| Formula | Case | Method | Remark | Result |
|---|---|---|---|---|
| Al(Me-amd)Cl adsorbed on Al/Cu-terminated θ-CuAl2(101) | Me-amd: N,N'-dimethylacetamidinate | RPBE//rev-vdW-DF2 | the same calculation in rev-vdW-DF2 missed its lab check | formation energy referenced to solid Al and gas-phase CH$_4$, NH$_3$, HCl and H$_2$ 3.15 eV |
| SiH$_3$SiHSiH$_3$ adsorbate on the Si termination of NbSi$_2$(10$\bar{1}$2) with an existing CH$_3$ adlayer (7.8 CH$_3$ nm⁻²) | 1.53 nm² surface supercell | r2SCAN+rVV10//rev-vdW-DF2 | the same calculation in rev-vdW-DF2 missed its lab check on clean surfaces; the surface itself rearranges; the layer rearranges into a higher form than its reference, and a lower one may exist; an adsorbed state may be short-lived; may include a further rebuilding of the surface | reaction energy of formation from gaseous SiH$_4$ and gaseous H$_2$ 0.81 eV; change in adsorption energy relative to the clean surface (positive = weaker binding) 2.52 eV |
| CH3CH2O adsorbed on Ru(0001) precovered with 11.8 F per nm² | 1.02 nm² cell | r2SCAN+rVV10//rev-vdW-DF2 | the same calculation in rev-vdW-DF2 missed its lab check on clean surfaces | reaction energy to form it from the gases CH$_4$, H$_2$O and H$_2$ 1.09 eV; change in adsorption energy relative to the clean surface (positive = weaker binding) 0.37 eV |
| Si on Hf's site near the interface of HfO2 on Si(001) | 2.4 Å into the amorphous HfO2 from interface 2, the lower (001) face of Si against HfO2, at a site bonded to 7 O, Fermi level at the VBM of Si, against Si and hcp Hf | HSE06 | one site in one model; a hybrid's energy for a metal is a doubtful reference; not checked against measurements | E^f (q = 0) 3.19 eV |
| O-site N dopant in amorphous InGaZnO (In/Ga/Zn = 1/2/1) | relative to half a molecule each of N$_2$ and O$_2$, electron chemical potential at the CBM, O site with original nearest neighbours Ga at 1.82, 1.87 Å and In at 2.08 Å | DD-PBE0 | a learned potential made the glass; not checked against measurements, and a related check on crystals missed; one site in one model; includes a lasting rearrangement of the glass | defect formation energy E^f[X^q] for q = +1 6.40 eV |
| CH/TaSi$_2$(10$\bar{1}$2) (Si-terminated, Si precoverage 7.9 nm⁻²) | 1.53 nm² surface supercell | RPBE//rev-vdW-DF2 | the same calculation in rev-vdW-DF2 missed its lab check on clean surfaces | reaction energy of formation from gaseous CH$_4$ and gaseous H$_2$ 1.34 eV; change in adsorption energy relative to the clean surface (positive = weaker binding) 0.23 eV |
| V_Ga near the HfO$_2$/GaN(0001) interface | GaN/HfO$_2$, Ga-polar (0001) GaN at interface 1, 6.1 Å into GaN, 4×N coordination, E$_F$ at VBM of GaN, against α-Ga | r2SCAN | one site in one model; a broken-symmetry spin state; not checked against measurements | E^f (q = +1) 7.36 eV |
| O interstitial near the interfaces of Hf$_{0.5}$Zr$_{0.5}$O$_2$ on SiO$_2$ on Si(001) | 0.6 Å into the Si from interface 1, the upper (001) face of Si against SiO2, bonded to 2 Si at charge 0, Fermi level at the VBM of Si, against O2 molecules | HISS | one site in one model; the defect moves or rebonds away from this site; not converged with the cell's size; not checked against measurements | E^f (q = 0) -4.80 eV |
| CHOH adsorbed on Rh(111) precovered with 1.9 acac per nm² | 1.57 nm² cell, acac: acetylacetonate | rev-vdW-DF2 | this method missed its lab check on clean surfaces | reaction energy to form it from the gases CH$_4$, H$_2$O and H$_2$ 1.11 eV |
| Cl interstitial in an amorphous In-Zn mixed oxide (In:Zn = 5:1 by moles of metal) | at a site where it rests at charge -1 as a chloride ion, with Cl bonded to In at 2.65 Å, In at 2.74 Å, In at 2.82 Å, In at 2.93 Å, Fermi level at the conduction band minimum, against ½Cl2 | HSE06 (relaxed in HSE06) | a learned potential made the glass; not checked against measurements; one site in one model; includes a lasting rearrangement of the glass | defect formation energy E^f[X^q] for q = -1 0.13 eV |
| an O vacancy near the interface of HfO2 on Ge(001) | 3.4 Å into the amorphous HfO2 from interface 1, the upper (001) face of Ge against HfO2, at a site bonded to 3 Hf, Fermi level at the VBM of Ge, against O2 molecules | HISS | one site in one model; a lower structure may be missing; not checked against measurements | E^f (q = +2) 1.61 eV |
| surface-bound CH$_2$N on aluminum-terminated Ni$_2$Al$_3$(10$\bar{1}$1) | - | optB88-vdW//rev-vdW-DF2 | the same calculation in rev-vdW-DF2 missed its lab check | reaction energy to form it from the gases CH$_4$, NH$_3$ and H$_2$ 0.02 eV |
| interstitial H near the interface of amorphous SiO2 on β-Ga2O3(010) | 3.4 Å into the amorphous SiO2 from interface 1, bonded to 1 O at charge +1, bonded to 1 Si at charge -1, Fermi level at the VBM of β-Ga2O3, against H2 molecules | HISS | one site in one model; its depth differs with its charge; not checked against measurements | E^f (q = +1) -4.32 eV; E^f (q = -1) 5.72 eV |
| interstitial chlorine near the interface between amorphous HfO$_2$ and the underlying amorphous In$_3$GaZn$_2$O$_8$ | 0.3 Å into the amorphous In3GaZn2O8 from interface 2, bonded to 1 O + 1 Zn at charge +1, bonded to 2 Hf + 1 Zn at charge -1, Fermi level at the VBM of amorphous In3GaZn2O8, against Cl2 molecules | r2SCAN | one site in one model; includes a wider rearrangement of the stack; not converged with the cell's size; not checked against measurements | E^f (q = +1) 1.48 eV; E^f (q = 0) 2.46 eV |
| RuH(PF$_3$)* on CsCl-structured RuSi(110), Ru/Si-terminated, precovered with 12.3 Si nm⁻² | 0.97 nm² surface supercell | r2SCAN+rVV10//rev-vdW-DF2 | the same calculation in rev-vdW-DF2 missed its lab check on clean surfaces; the surface itself rearranges | E$_f$ (vs. Ru(s), HF(g), PH$_3$(g), H$_2$(g)) -3.96 eV; change in adsorption energy relative to the clean surface (positive = weaker binding) -1.58 eV |
| CH$_3$N(C)CHCH(O)N(CH$_2$)CH$_3$ adsorbed on the Co(0001) surface | - | RPBE//rev-vdW-DF2 | the same calculation in rev-vdW-DF2 missed its lab check | formation energy relative to CH$_4$(g), NH$_3$(g), H$_2$O(g) and H$_2$(g) 10.86 eV |